* hydroxylated (101) face of α-cristobalite SiO2 with 4.9 OH nm⁻² present as single silanols, band of the O-H stretch of weakly hydrogen-bonded OH bonded to Si (the higher in wavenumber of 2 such; 2 modes per cell) at the reacting site before the step O-H* + HfCp(NMe2)3 → O-Hf(NMe2)3* + CpH, simulation cell of 1.6 nm²: rev-vdW-DF2 (remark: not checked against measurements) infrared intensity (per cell, field normal to the surface) 6.0 km/mol